Calculated properties

crystal & space group & system & theory & remark & result \\
\hline
monoclinic hafnium(IV) oxide & - & tin replacing hafnium paired with a copper interstitial defect, charge +3, atom: Sn with 7 O at 2.03 to 2.39 Å, part of the defect & PBEsol ΔSCF on r2SCAN geometries & such values missed their lab check, which had only other elements & Sn 3d binding energy minus that of tin substituting for hafnium in charge state 0 0.67 eV \\
TiTaN2 & I41/amd & Si on Ta's site, an ordered alloy & RPBE on r2SCAN geometries & not checked against measurements & defect formation energy of dissolved Si, chemical potentials fixed by bulk Si and bulk Ta 2.04 eV \\
sinoite (disilicon dinitride oxide) & - & aluminum replacing silicon paired with a vacant nitrogen site, minimum-energy configuration at every charge state & DD-r2SCAN & the supercell may bias an open shell's anisotropy; not checked against measurements & sensitivity of the defect formation energy to biaxial tensile strain in the (001) plane, charge state -1, electron chemical potential at the VBM -18 meV/%; dE_f/dε (uniaxial stress ∥ [100], tensile ε > 0, q = -1, E$_{F}$ = E$_{VBM}$) -57 meV/% \\
ReF$_{6}$ + SiH$_{3}$N(CH$_{3}$)$_{2}$ → Re(N(CH$_{3}$)$_{2}$)F$_{5}$ + SiH$_{3}$F (ligand exchange, gas phase) & - & - & PBE0-D3(BJ)//ωB97X-D3(BJ) & not checked against measurements; strong spin-orbit coupling is left out & enthalpy of reaction at 298 K -156.8 kJ mol⁻¹ \\
gaseous MoO2(CH3O)2 & - & - & ωB97X-D3(BJ) & - & electric dipole magnitude 3.34 D \\
an extra Rh atom in amorphous ZrSiO4 & - & charge +1, Fermi level at mid-gap, mean over cells' lowest sites & HSE06 on r2SCAN geometries & not checked against measurements; a learned potential made the glass & formation energy with μ_Rh set to the energy of an isolated Rh atom -3.12 eV \\
acid dissociation [Bi(H$_{3}$SiO$_{4}$)(H$_{2}$O)$_{7}$]²⁺ ⇌ [Bi(H$_{3}$SiO$_{4}$)(OH)(H$_{2}$O)$_{5}$]⁺ + H$_{2}$O + H⁺ in water & - & ligand, in any protonation state: silicate & ωB97M-V/C-PCM//B3LYP-D4 with no outer waters and a literature proton hydration energy & the same calculation in ωB97M-V/SMD missed its lab check & acid dissociation exponent at 25 °C -3.1 \\
monoclinic ZrO2 & P21/c & Ru on Zr's site, charge 0, spin 1, about C1 symmetry, nucleus: O with 1 Ru at 2.02 Å and 2 Zr at 2.12 to 2.18 Å, 2.02 Å from the atom with the most spin & r2SCAN on HSE06 geometries & in a test radical the isotropic part was over 25% off the all-electron value & Fermi contact hyperfine coupling a$_{iso}$ of ¹⁷O -3.98 MHz; ¹⁷O anisotropic hfi parameter (A∥ − a)/2 -5.81 MHz \\
ZnTe (zinc telluride) & - & aluminum replacing zinc paired with a hydrogen interstitial defect, minimum-energy configuration at every charge state & DD-r2SCAN & the pair may not be bound; not checked against measurements & transition level ε(2+/0) measured from the VBM 0.49 eV; dε(+2/0)/dP, referenced to the VBM -71 meV/GPa; pressure coefficient of E$_{C}$ − ε(+2/0) 176 meV/GPa \\
bare (010) face of beta-Ga$_{2}$O$_{3}$ & - & C atom (in C4H10Ga; bonded to 2 H, C and Ga; C-C 1.53 Å, C-Ga 1.98 Å) of reacted GaEt3 (split into C4H10Ga (on O) and C2H5 (on Ga)), coverage = 0.73/nm2 & r2SCAN on r2SCAN+rVV10 geometries & the surface is metastable, as it has a lower form; other products may be lower & ground-state Bader charge of C -0.39 e; Q$_{Bader}$ of C (final state, incl. core-hole charge) -1.20 e; increase in the adsorbate's Bader electron population with the core hole (an overestimate of the charge transfer) 0.20 \\
bare Rh(111) surface & - & ordered monolayer of the amine C6H7N (R-NH2 → RNH2*, R = phenyl), Γ = 4.6 molecules nm⁻², 2/cell & rev-vdW-DF2 & this kind of calculation missed its lab check; such changes were mostly too negative; not every molecule is bonded to the surface & change in work function after coating (Δφ) -1.87 eV \\
unpassivated germanium (100) in the p(2×2) tilted-dimer structure & - & C atom (bonded to H, O and 2 C) of intact adsorbed AlMe2(OiPr), coverage = 0.78/nm2 & r2SCAN+rVV10 & - & internuclear distance of the carbon-hydrogen bond 1.10 Å; internuclear distance of the carbon-oxygen bond 1.46 Å; d(C–C) 1.51 Å; vertical offset Δz from the highest non-H atom of the pre-adsorption surface 1.8 Å \\
amorphous In-Ga-Zn oxide (In:Ga:Zn = 1:3:2) & - & O atom (bonded to 2 Ga and 2 Zn; 3.58 Å from the defect) at an O vacancy (charge 0; the missing O was bonded to 1 In, 2 Ga and 1 Zn; nearest metals In at 1.6 Å, Ga at 2.0 Å, Zn at 2.1 Å, Ga at 2.2 Å and Zn at 3.6 Å) & r2SCAN meta-GGA & not checked against measurements; a learned potential made the glass; with the core hole its sign may differ & initial-state chemical shift of the O 1s binding energy from its mean in the defect-free film 0.17 eV; initial-state contribution to the O 1s binding energy shift, referenced to the same atom with no defect present -0.24 eV \\
gaseous YEtCl2 & - & name: dichloro(ethyl)yttrium & G0W0@ωB97X-D3(BJ)//ωB97X-D3(BJ) & not checked against measurements & IE of occupied level 1, numbered from the top with degenerate levels merged 9.1 eV; IE of occupied level 2, numbered from the top with degenerate levels merged 11.4 eV; IE of occupied level 3, numbered from the top with degenerate levels merged 11.6 eV; IE of occupied level 4, numbered from the top with degenerate levels merged 11.8 eV; IE of occupied level 5, numbered from the top with degenerate levels merged 12.4 eV; IE of occupied level 6, numbered from the top with degenerate levels merged 13.1 eV \\
indium zinc oxide (amorphous, 2 In per 1 Zn) & - & In atom (with a share of the trapped electrons; neighbours O at 2.10, 2.15, 2.21 and 2.58 Å; H at 2.30 Å; nearest metal In at 2.87 Å; 1.75 Å from the defect) at an O vacancy holding one H (charge -1; as H on metal; the missing O was bonded to 3 In; nearest metals In at 1.8 Å, In at 2.1 Å, In at 2.7 Å, In at 3.5 Å and In at 3.6 Å) & r2SCAN meta-GGA & not checked against measurements; a learned potential made the glass; it may ionize in a larger cell; metals trap two of the electrons, and in HSE06 such forms are almost never as stable as charge +1; without the cell's charged background, about 0.2 eV higher per unit of positive charge; with the core hole its sign may differ & initial-state chemical shift of the In 1s binding energy from its mean in the defect-free film 0.21 eV; initial-state contribution to the In 1s binding energy shift, referenced to the same atom with no defect present 0.06 eV \\
β-trisilicon tetranitride & P6$_{3}$/m, #176 & hafnium replacing silicon paired with hafnium replacing silicon, minimum-energy configuration at every charge state & DD-r2SCAN & the supercell may bias an open shell's anisotropy; not checked against measurements & lowest principal value of the force dipole tensor at defect charge q = -1, Fermi level at the top of the valence band (positive when it dilates the crystal) 29.8 eV; middle of the three eigenvalues of the elastic dipole P, charge state q = -1, Fermi level pinned at the VBM, P > 0 for expansion 41.0 eV; highest principal component of the elastic dipole tensor, P$_{max}$ (charge state -1, Fermi level at the valence band maximum, positive for expansion of the host) 57.0 eV \\
Zn on Hf's site near the interface of amorphous HfO2 on amorphous InGaZn4O7 & - & 1.0 Å into the amorphous HfO2 from interface 2, at a site bonded to 7 O & HSE06 hybrid DFT & one site in one model; includes a wider rearrangement of the stack; involves a charge at which the stack's own anions bond to each other; not converged with the cell's size; this method missed its lab check & +2/0 CTL referenced to the VBM of amorphous InGaZn$_{4}$O$_{7}$ 1.55 eV; (+2/0) charge transition level below the CBM of amorphous InGaZn$_{4}$O$_{7}$ 0.92 eV; +2/0 CTL referenced to the VBM of amorphous HfO$_{2}$ 1.54 eV; (+2/0) charge transition level below the CBM of amorphous HfO$_{2}$ 4.01 eV \\
post-reaction complex for the gas-phase ligand metathesis TiHCl$_{3}$ + SiH$_{4}$ → TiH$_{2}$Cl$_{2}$ + SiH$_{3}$Cl & - & spin-zero state & r2SCAN-D4//ωB97X-D3(BJ) & not checked against measurements & enthalpy minus the summed enthalpies of the isolated reactants, all at 298 K 88.6 kJ mol⁻¹ \\
SiO$_{2}$ (silicon(IV) oxide) & - & recoiling Si atom, low-quartz structure, struck atom bound to 4 O, 0 K box of 180 atoms, launched with 35.7 eV of kinetic energy ca. 3° off the [11$\bar{2}$0] direction and 56° off a direct hit on a bonded atom, Si lying 4.9 Å ahead at a lateral offset of 0.3 Å, one simulation & r2SCAN molecular dynamics & - & PKA displacement magnitude Δr(t = 37.46 fs) 3.65 Å; PKA displacement magnitude Δr(t = 54.99 fs) 4.09 Å; PKA displacement magnitude Δr(t = 83.77 fs) 4.15 Å; PKA displacement magnitude Δr(t = 124.93 fs) 4.00 Å; PKA displacement magnitude Δr(t = 185.52 fs) 3.46 Å; PKA displacement magnitude Δr(t = 277.55 fs) 1.50 Å \\
amorphous In-Ga-Zn oxide (In:Ga:Zn = 5:1:3) & - & In atom (bonded to 5 O at 2.08 to 2.32 Å) (the higher in coupling of 2 such), defect-free, quenched sample 6 & HSE06 on r2SCAN geometries & such values missed their lab check, which had only other elements; a learned potential made the glass & nuclear quadrupole interaction constant C_Q(¹¹⁵In) 302 MHz \\
antipolar orthorhombic (Pbca) ZrO2 with Al on 6.25% of the cation sites and Ta on 6.25% of the cation sites & - & clamped to the polar phase's (001) plane at +2% biaxial strain, in its own lowest orientation, one quasi-random Zr28Al2Ta2O64 cell & r2SCAN+rVV10 & - & CN_eff(O) 3.3; mean bond length around O 2.133 Å \\
SiClI$_{2}$(ads) → SiI$_{2}$(ads) + Cl(ads) on Si-terminated Mo$_{5}$Si$_{3}$(110) & - & - & rev-vdW-DF2 & this method missed its lab check & activation energy (E$_{a}$) relative to the adsorbed reactant state 0.57 eV \\
GaN (gallium mononitride) & - & germanium replacing gallium paired with manganese replacing gallium, minimum-energy configuration at every charge state & HSE06 hybrid DFT & not checked against measurements & thermodynamic transition level ε(+1/0) relative to the valence band maximum at a hydrostatic volumetric strain of -1.5% 1.263 eV; thermodynamic transition level ε(+1/0) relative to the valence band maximum at a hydrostatic volumetric strain of +1.5% 1.173 eV; (+1/0) charge transition level above the VBM at +2% biaxial strain in the (001) plane 1.154 eV; ε(+1/0) − E$_{VBM}$ for the lowest-energy orientation under [100] uniaxial stress at -1% strain 1.173 eV; ε(+1/0) − E$_{VBM}$ for the lowest-energy orientation under [100] uniaxial stress at +1% strain 1.195 eV \\
gaseous BOCl2 & - & name: dichlorooxoboron & binary-encounter-Bethe (BEB) theory on G0W0 levels//ωB97X-D3(BJ) & this method missed its lab check & total electron-impact ionization cross section at the peak 9.24 Å² \\
interstitial H near the interface of Al2SiO5 on GaN(0001) & - & 5.0 Å into the amorphous Al2SiO5 from interface 1, the Ga face, (0001), of GaN against Al2SiO5, bonded to 1 O at charge +1, bonded to 1 Si at charge -1, Fermi level at the VBM of GaN, against H2 molecules & HISS & one site in one model; not checked against measurements & formation energy of the +1 charge state -3.73 eV; formation energy of the -1 charge state 3.71 eV \\
N diffusion along the coincidence interface of Ru(0001) with N-terminated WC-type TaN(0001) & - & 16:13 lattice match, 13.9° rotation, strains of 2.2% and 2.2% in TaN & r2SCAN meta-GGA & this method missed its lab check; an idealized interface & excess energy of N on a substitutional site over the most favorable N configuration there 0.00 eV \\
Si (elemental silicon) & Fd$\bar{3}$m, #227 & interstitial Ge at the 90° Shockley partial, Burgers vector 1/6⟨112⟩, line along ⟨110⟩, glide plane (111), core structure: glide set, with the single-period reconstruction, one defect per 15.4 Å of line & HSE06 on r2SCAN geometries & the same calculation in r2SCAN missed its lab check; the clean core has a lower form, which was corrected for & defect–dislocation binding energy at E$_{F}$ = E$_{V}$ + 0.1 eV, positive for attraction 1.07 eV; defect–dislocation binding energy at E$_{F}$ = E$_{V}$ + 0.98 eV, positive for attraction 2.29 eV \\
theta-aluminum(III) oxide & - & fluorine replacing oxygen paired with a hydrogen interstitial defect, charge +1, spin 1/2, on the O site with 3 Al at a mean 1.83 Å, about C1 symmetry, nucleus: O with 3 Al at 1.77 to 1.87 Å, 2.28 Å from the atom with the most spin & r2SCAN on HSE06 geometries & this charge is never the stable one & nuclear quadrupole coupling constant of ¹⁷O 3.14 MHz; integrated spin magnetization in the atom's Voronoi volume 0.036 electrons \\
hexagonal boron nitride & - & silicon replacing boron paired with a vacant nitrogen site, at the measured lattice, charge +1, spin 1/2, about C2 symmetry, nucleus: B with 2 N at 1.41 to 1.42 Å, with the most spin, mean of 2 alike & HSE06 hybrid DFT & - & integrated spin magnetization in the atom's Voronoi volume 0.302 electrons; s-orbital spin population in the atom's PAW sphere 0.041 electrons; atomic p spin population ρ$_{p}$ (PAW sphere) 0.141 electrons \\
amorphous InGaZnO_x (In/Ga/Zn molar ratio 3/2/1) & - & O atom (neighbours Ga at 1.88 Å (which has 3 O), Zn at 1.93 Å (4 O), Zn at 1.95 Å (4 O), In at 2.29 Å (6 O); 2.81 Å from the defect) at an O vacancy holding two H (charge 0; as two H on metals; the missing O was bonded to 1 In and 2 Ga; nearest metals Ga at 2.1 Å, In at 2.1 Å, Ga at 2.4 Å, Ga at 3.2 Å and In at 3.7 Å) & HSE06 on r2SCAN geometries & such values missed their lab check; a learned potential made the glass & ¹⁷O quadrupole coupling C_Q (eQV_zz/h) -1.27 MHz; EFG asymmetry parameter η 0.40 \\
aqueous-phase reaction of HF plus H$_{3}$O⁺ with the germanium silicate model cluster GeF$_{3}$–OSi(OH)$_{3}$ that breaks the Ge–O bond & - & explicit solvation by 3 extra waters, 1 molar etchant in preassociated form, associative channel, distinct from the lowest channel identified & ωB97M-V/C-PCM//B3LYP-D4 & this method missed its lab check; rough, as a constrained structure stands in for a saddle & maximum Gibbs energy rise from the reactants or any minimum to a later transition state at 25 °C 38.8 kJ mol⁻¹ \\
gas-phase adduct of CoCl$_{2}$ with N$_{2}$H$_{4}$ preceding oxidative addition to form Co(NH$_{2}$)$_{2}$Cl$_{2}$ & - & spin multiplicity 4 & ωB97M-V//ωB97X-D3(BJ) & not checked against measurements & enthalpy minus the summed enthalpies of the isolated reactants, all at 298 K -121.5 kJ mol⁻¹ \\